Calculated properties

A Ga atom (neighbours O at 1.83, 1.83 and 1.84 Å; H at 1.64 Å; nearest metal Zn at 2.93 Å; 1.64 Å from the defect) at an O vacancy holding one H (charge +1; as H on metal; the missing O was bonded to 1 Ga and 3 Zn; nearest metals Ga at 1.8 Å, Zn at 2.1 Å, Zn at 2.3 Å, Zn at 2.8 Å and Zn at 2.9 Å) in amorphous InGaZnO4 quenched at 270 K/ps was studied in r2SCAN (remark: not checked against measurements; a learned potential made the glass; without the cell's charged background, about 0.2 eV higher per unit of positive charge; with the core hole its sign may differ), where its initial-state ΔBE(Ga 1s) vs. the Ga mean in the defect-free film equals -0.01 eV and its change in the atom's initial-state Ga 1s binding energy on introducing the defect equals 0.27 eV.

A Ga atom (bonded to 5 O; 3.57 Å from the defect) at interstitial H (charge -1; as a hydroxyl; nearest metals Ga at 2.5 Å, Ga at 2.5 Å, Zn at 2.9 Å, Ga at 3.0 Å and Ga at 3.2 Å) in amorphous gallium zinc oxide with an atomic Ga:Zn ratio of 2:1 was studied in r2SCAN (remark: not checked against measurements; a learned potential made the glass; metals trap two of the electrons, and in HSE06 such forms are almost never as stable as charge +1; includes a lasting rearrangement of the glass; without the cell's charged background, about 0.2 eV higher per unit of positive charge; with the core hole its sign may differ), where its initial-state ΔBE(Ga 1s) vs. the Ga mean in the defect-free film equals -0.28 eV and its change in the atom's initial-state Ga 1s binding energy on introducing the defect equals 0.14 eV.

A Ga atom (bonded to 4 O; 3.88 Å from the defect) at interstitial H (charge -1; as a hydroxyl; nearest metals Zn at 2.5 Å, Ga at 2.5 Å, Ga at 2.6 Å, Ga at 2.8 Å and Ga at 3.2 Å) in amorphous In-Ga-Zn oxide (In:Ga:Zn = 2:3:1) was studied in r2SCAN (remark: not checked against measurements; a learned potential made the glass; metals trap two of the electrons, and in HSE06 such forms are almost never as stable as charge +1; without the cell's charged background, about 0.2 eV higher per unit of positive charge; with the core hole its sign may differ), where its initial-state ΔBE(Ga 1s) vs. the Ga mean in the defect-free film equals 0.20 eV and its change in the atom's initial-state Ga 1s binding energy on introducing the defect equals 0.21 eV.

Within r2SCAN, a Ga atom (bonded to 4 O; 3.36 Å from the defect) at interstitial H (charge -1; as a hydroxyl; nearest metals Ga at 2.4 Å, In at 2.6 Å, Zn at 2.9 Å, Ga at 3.1 Å and Ga at 3.3 Å) in amorphous In-Ga-Zn oxide (In:Ga:Zn = 1:1:2) (remark: not checked against measurements; a learned potential made the glass; metals trap two of the electrons, and in HSE06 such forms are almost never as stable as charge +1; includes a lasting rearrangement of the glass; without the cell's charged background, about 0.2 eV higher per unit of positive charge; with the core hole its sign may differ) is found to have an initial-state ΔBE(Ga 1s) vs. the Ga mean in the defect-free film of -0.25 eV and a change in the atom's initial-state Ga 1s binding energy on introducing the defect of 0.08 eV.

A Ga atom (with a share of the trapped electrons; neighbours O at 1.89, 1.90 and 1.95 Å; nearest metal In at 2.62 Å; 3.42 Å from the defect) at interstitial H (charge -1; as a hydroxyl; nearest metals Ga at 2.3 Å, Ga at 2.6 Å, Ga at 2.7 Å, In at 2.8 Å and Ga at 3.1 Å) in amorphous In-Ga oxide (In:Ga = 1:2) was studied in r2SCAN (remark: not checked against measurements; a learned potential made the glass; metals trap two of the electrons, and in HSE06 such forms are almost never as stable as charge +1; includes a lasting rearrangement of the glass; without the cell's charged background, about 0.2 eV higher per unit of positive charge; with the core hole its sign may differ), where its initial-state ΔBE(Ga 1s) vs. the Ga mean in the defect-free film equals -0.12 eV and its change in the atom's initial-state Ga 1s binding energy on introducing the defect equals -0.16 eV.

A Ga atom (bonded to 4 O; 3.88 Å from the defect) at interstitial H (charge -1; as H on metal; nearest metals Zn at 1.7 Å, Zn at 1.9 Å, Zn at 2.3 Å, Zn at 2.8 Å and Zn at 3.0 Å) in amorphous gallium zinc oxide with an atomic Ga:Zn ratio of 1:1 was studied in r2SCAN (remark: not checked against measurements; a learned potential made the glass; usually not the lowest form at this charge; includes a lasting rearrangement of the glass; without the cell's charged background, about 0.2 eV higher per unit of positive charge; with the core hole its sign may differ), where its initial-state ΔBE(Ga 1s) vs. the Ga mean in the defect-free film equals -0.23 eV and its change in the atom's initial-state Ga 1s binding energy on introducing the defect equals -0.02 eV.

Within r2SCAN, a Ga atom (bonded to 4 O; 2.51 Å from the defect) at interstitial H (charge -1; as H on metal; nearest metals Ga at 1.6 Å, Ga at 2.5 Å, Ga at 2.5 Å, In at 2.9 Å and Ga at 3.2 Å) in amorphous In-Ga oxide (In:Ga = 1:1) (remark: not checked against measurements; a learned potential made the glass; usually not the lowest form at this charge; without the cell's charged background, about 0.2 eV higher per unit of positive charge; with the core hole its sign may differ) is found to have an initial-state ΔBE(Ga 1s) vs. the Ga mean in the defect-free film of 0.14 eV and a change in the atom's initial-state Ga 1s binding energy on introducing the defect of 0.12 eV.

Within r2SCAN, a Ga atom (bonded to 4 O; 3.35 Å from the defect) at an O vacancy holding one H (charge +1; as H on metal; the missing O was bonded to 2 In and 2 Ga; nearest metals Ga at 2.0 Å, In at 2.1 Å, Ga at 2.3 Å, In at 2.7 Å and Ga at 3.3 Å) in amorphous indium gallium oxide with an atomic In:Ga ratio of 3:1 (remark: not checked against measurements; a learned potential made the glass; without the cell's charged background, about 0.2 eV higher per unit of positive charge; with the core hole its sign may differ) is found to have an initial-state ΔBE(Ga 1s) vs. the Ga mean in the defect-free film of 0.04 eV and a change in the atom's initial-state Ga 1s binding energy on introducing the defect of 0.05 eV.

Within r2SCAN, a Ga atom (bonded to 5 O; to 4 O without the defect; 3.70 Å from the defect) at an O vacancy (charge +2; the missing O was bonded to 1 In and 2 Ga; nearest metals Ga at 1.7 Å, Ga at 2.1 Å, In at 2.8 Å, Zn at 3.0 Å and Ga at 3.4 Å) in amorphous In-Ga-Zn-O (In:Ga:Zn = 1:4:1) (remark: not checked against measurements; a learned potential made the glass; without the cell's charged background, about 0.2 eV higher per unit of positive charge; with the core hole its sign may differ) is found to have an initial-state ΔBE(Ga 1s) vs. the Ga mean in the defect-free film of 0.72 eV and a change in the atom's initial-state Ga 1s binding energy on introducing the defect of 0.01 eV.

Within r2SCAN, a Ga atom (bonded to 4 O; 3.85 Å from the defect) at interstitial H (charge -1; as H on metal; nearest metals In at 1.7 Å, Ga at 2.5 Å, Ga at 2.6 Å, Ga at 3.3 Å and Ga at 3.3 Å) in amorphous In-Ga-Zn-O (In:Ga:Zn = 2:2:1) (remark: not checked against measurements; a learned potential made the glass; the structure isn't a minimum in HSE06; usually not the lowest form at this charge; without the cell's charged background, about 0.2 eV higher per unit of positive charge; with the core hole its sign may differ) is found to have an initial-state ΔBE(Ga 1s) vs. the Ga mean in the defect-free film of 0.07 eV and a change in the atom's initial-state Ga 1s binding energy on introducing the defect of -0.01 eV.

A Ga atom (bonded to 5 O; 3.90 Å from the defect) at an O vacancy holding one H (charge -1; as H on metal; the missing O was bonded to 3 In; nearest metals Ga at 1.6 Å, In at 2.1 Å, In at 2.1 Å, In at 2.2 Å and In at 3.9 Å) in amorphous In-Ga-Zn-O (In:Ga:Zn = 10:1:1) was studied in r2SCAN (remark: not checked against measurements; a learned potential made the glass; it may ionize in a larger cell; metals trap two of the electrons, and in HSE06 such forms are almost never as stable as charge +1; without the cell's charged background, about 0.2 eV higher per unit of positive charge; with the core hole its sign may differ), where its initial-state ΔBE(Ga 1s) vs. the Ga mean in the defect-free film equals 0.10 eV and its change in the atom's initial-state Ga 1s binding energy on introducing the defect equals 0.11 eV.

A Ga atom (bonded to 5 O; 2.85 Å from the defect) at interstitial H (charge -1; as a hydroxyl; nearest metals Zn at 2.5 Å, Ga at 2.9 Å, In at 2.9 Å, Ga at 2.9 Å and In at 3.0 Å) in amorphous In-Ga-Zn-O (In:Ga:Zn = 3:1:2) was studied in r2SCAN (remark: not checked against measurements; a learned potential made the glass; it may ionize in a larger cell; metals trap two of the electrons, and in HSE06 such forms are almost never as stable as charge +1; without the cell's charged background, about 0.2 eV higher per unit of positive charge; with the core hole its sign may differ), where its initial-state ΔBE(Ga 1s) vs. the Ga mean in the defect-free film equals 0.68 eV and its change in the atom's initial-state Ga 1s binding energy on introducing the defect equals 0.49 eV.

A Ga atom (bonded to 4 O; 3.27 Å from the defect) at an O vacancy holding two H (charge +2; as one H on metal and a hydroxyl; the missing O was bonded to 1 Ga and 2 Zn; nearest metals Ga at 1.8 Å, Zn at 1.9 Å, Zn at 2.9 Å, Ga at 3.3 Å and Zn at 3.4 Å) in amorphous In-Ga-Zn-O (In:Ga:Zn = 1:1:4) was studied in r2SCAN (remark: not checked against measurements; a learned potential made the glass; without the cell's charged background, about 0.2 eV higher per unit of positive charge; with the core hole its sign may differ), where its initial-state ΔBE(Ga 1s) vs. the Ga mean in the defect-free film equals -0.04 eV and its change in the atom's initial-state Ga 1s binding energy on introducing the defect equals 0.02 eV.

A Ga atom (bonded to 4 O; 3.24 Å from the defect) at an O vacancy holding one H (charge +1; as H on metal; the missing O was bonded to 2 Ga and 2 Zn; nearest metals Ga at 1.9 Å, Zn at 2.0 Å, Zn at 2.3 Å, Ga at 2.4 Å and Ga at 3.2 Å) in amorphous gallium zinc oxide with an atomic Ga:Zn ratio of 5:1 was studied in r2SCAN (remark: not checked against measurements; a learned potential made the glass; without the cell's charged background, about 0.2 eV higher per unit of positive charge; with the core hole its sign may differ), where its initial-state ΔBE(Ga 1s) vs. the Ga mean in the defect-free film equals 0.45 eV and its change in the atom's initial-state Ga 1s binding energy on introducing the defect equals 0.14 eV.

Within r2SCAN, a Ga atom (bonded to 5 O; 2.85 Å from the defect) at interstitial H (charge -1; as H on metal; nearest metals Ga at 1.6 Å, Ga at 2.8 Å, Ga at 2.9 Å, Ga at 3.0 Å and Ga at 3.2 Å) in Ga2O3 (amorphous) (remark: not checked against measurements; a learned potential made the glass; usually not the lowest form at this charge; without the cell's charged background, about 0.2 eV higher per unit of positive charge; with the core hole its sign may differ) is found to have an initial-state ΔBE(Ga 1s) vs. the Ga mean in the defect-free film of 0.67 eV and a change in the atom's initial-state Ga 1s binding energy on introducing the defect of -0.25 eV.

A Ga atom (bonded to 5 O; 2.44 Å from the defect) at an O vacancy holding two H (charge +2; as one H on metal and a hydroxyl; the missing O was bonded to 4 In; nearest metals In at 2.0 Å, In at 2.3 Å, In at 2.4 Å, In at 2.7 Å and In at 3.6 Å) in amorphous In-Ga-Zn-O (In:Ga:Zn = 2:1:1) was studied in r2SCAN (remark: not checked against measurements; a learned potential made the glass; without the cell's charged background, about 0.2 eV higher per unit of positive charge; with the core hole its sign may differ), where its initial-state ΔBE(Ga 1s) vs. the Ga mean in the defect-free film equals 0.24 eV and its change in the atom's initial-state Ga 1s binding energy on introducing the defect equals 0.60 eV.

Within r2SCAN, a Ga atom (bonded to 4 O; 2.50 Å from the defect) at interstitial H (charge -1; as a hydroxyl; nearest metals Ga at 2.4 Å, Ga at 2.5 Å, Ga at 2.5 Å, Ga at 2.7 Å and In at 3.3 Å) in amorphous In-Ga-Zn-O (In:Ga:Zn = 1:3:2) (remark: not checked against measurements; a learned potential made the glass; it may ionize in a larger cell; metals trap two of the electrons, and in HSE06 such forms are almost never as stable as charge +1; without the cell's charged background, about 0.2 eV higher per unit of positive charge; with the core hole its sign may differ) is found to have an initial-state ΔBE(Ga 1s) vs. the Ga mean in the defect-free film of -0.13 eV and a change in the atom's initial-state Ga 1s binding energy on introducing the defect of -0.06 eV.

A Ga atom (bonded to 4 O; 2.83 Å from the defect) at interstitial H (charge -1; as H on metal; nearest metals Zn at 1.7 Å, Zn at 1.7 Å, Ga at 2.8 Å, Zn at 3.0 Å and In at 3.1 Å) in amorphous In-Ga-Zn oxide (In:Ga:Zn = 5:1:6) was studied in r2SCAN (remark: not checked against measurements; a learned potential made the glass; usually not the lowest form at this charge; without the cell's charged background, about 0.2 eV higher per unit of positive charge; with the core hole its sign may differ), where its initial-state ΔBE(Ga 1s) vs. the Ga mean in the defect-free film equals -0.11 eV and its change in the atom's initial-state Ga 1s binding energy on introducing the defect equals -0.15 eV.

Within r2SCAN, a Ga atom (bonded to 5 O; to 4 O without the defect; 2.46 Å from the defect) at interstitial H (charge +1; as a hydroxyl; nearest metals Zn at 2.4 Å, Ga at 2.4 Å, Ga at 2.5 Å, Ga at 2.5 Å and Zn at 2.6 Å) in amorphous In-Ga-Zn-O (In:Ga:Zn = 1:3:6) (remark: not checked against measurements; a learned potential made the glass; includes a lasting rearrangement of the glass; without the cell's charged background, about 0.2 eV higher per unit of positive charge; with the core hole its sign may differ) is found to have an initial-state ΔBE(Ga 1s) vs. the Ga mean in the defect-free film of -0.13 eV and a change in the atom's initial-state Ga 1s binding energy on introducing the defect of -0.18 eV.

Within r2SCAN, a Ga atom (bonded to 5 O; 3.56 Å from the defect) at an O vacancy holding one H (charge +1; as H on metal; the missing O was bonded to 1 In, 1 Ga and 1 Zn; nearest metals Ga at 1.9 Å, Zn at 2.3 Å, In at 2.6 Å, Zn at 3.0 Å and In at 3.5 Å) in amorphous In-Ga-Zn-O (In:Ga:Zn = 4:2:3) (remark: not checked against measurements; a learned potential made the glass; without the cell's charged background, about 0.2 eV higher per unit of positive charge; with the core hole its sign may differ) is found to have an initial-state ΔBE(Ga 1s) vs. the Ga mean in the defect-free film of 0.35 eV and a change in the atom's initial-state Ga 1s binding energy on introducing the defect of 0.08 eV.

A Ga atom (with a share of the trapped electrons; neighbours O at 1.90, 1.94 and 1.97 Å; nearest metal In at 2.75 Å; 1.58 Å from the defect) at an O vacancy (charge 0; the missing O was bonded to 3 In and 1 Ga; nearest metals Ga at 1.6 Å, In at 1.9 Å, In at 2.4 Å, In at 2.4 Å and Ga at 3.5 Å) in amorphous In-Ga-Zn-O (In:Ga:Zn = 2:1:2) was studied in r2SCAN (remark: not checked against measurements; a learned potential made the glass; with the core hole its sign may differ), where its initial-state ΔBE(Ga 1s) vs. the Ga mean in the defect-free film equals 0.36 eV and its change in the atom's initial-state Ga 1s binding energy on introducing the defect equals 0.11 eV.

A Ga atom (with a share of the trapped electrons; neighbours O at 1.89, 1.91 and 1.95 Å; nearest metal In at 2.64 Å; 1.43 Å from the defect) at an O vacancy (charge 0; the missing O was bonded to 1 In and 2 Ga; nearest metals Ga at 1.4 Å, In at 1.7 Å, Ga at 2.9 Å, Zn at 3.3 Å and Ga at 3.4 Å) in amorphous In-Ga-Zn-O (In:Ga:Zn = 1:2:1) was studied in r2SCAN (remark: not checked against measurements; a learned potential made the glass; with the core hole its sign may differ), where its initial-state ΔBE(Ga 1s) vs. the Ga mean in the defect-free film equals 0.10 eV and its change in the atom's initial-state Ga 1s binding energy on introducing the defect equals 0.06 eV.

Within r2SCAN, a Ga atom (bonded to 6 O; 2.97 Å from the defect) at interstitial H (charge -1; as a hydroxyl; nearest metals Ga at 2.5 Å, In at 2.6 Å, Ga at 2.7 Å, Ga at 3.0 Å and Ga at 3.1 Å) in amorphous indium gallium oxide with an atomic In:Ga ratio of 1:5 (remark: not checked against measurements; a learned potential made the glass; metals trap two of the electrons, and in HSE06 such forms are almost never as stable as charge +1; without the cell's charged background, about 0.2 eV higher per unit of positive charge; with the core hole its sign may differ) is found to have an initial-state ΔBE(Ga 1s) vs. the Ga mean in the defect-free film of -0.17 eV and a change in the atom's initial-state Ga 1s binding energy on introducing the defect of 0.05 eV.

A Ga atom (bonded to 4 O; 3.80 Å from the defect) at an O vacancy holding two H (charge 0; as two H on metals; the missing O was bonded to 3 In and 1 Ga; nearest metals Ga at 1.9 Å, In at 2.2 Å, In at 2.3 Å, In at 2.5 Å and In at 3.4 Å) in amorphous indium gallium oxide with an atomic In:Ga ratio of 2:1 was studied in r2SCAN (remark: not checked against measurements; a learned potential made the glass; with the core hole its sign may differ), where its initial-state ΔBE(Ga 1s) vs. the Ga mean in the defect-free film equals 0.33 eV and its change in the atom's initial-state Ga 1s binding energy on introducing the defect equals 0.01 eV.